First-principles data

Q: What does TPSS give for ScTaN2O (space group P4mm) (at p = 10 GPa)?
A: The calculated direct band gap is 1.373 eV.

Q: What does DFT (r2SCAN) give for Sr2CaMgCl8 (space group Cmmm) (+2% biaxial strain in the (100) plane)?
A: The calculated direct band gap is 5.460 eV.